Calculated properties

At the TASK on r²SCAN geometries level, As-substituted 3C-SiC (F-43m) at a doping level of 3.0×10²¹ atoms/cm³ (6.25% of Si lattice positions) (periodically doped with neutral impurities, r2SCAN cell parameters from before doping, excluding SOC) (remark: the same calculation in HSE06 missed its lab check) shows a calculated change in the band gap on doping (between the host-like band edges) of -0.051 eV.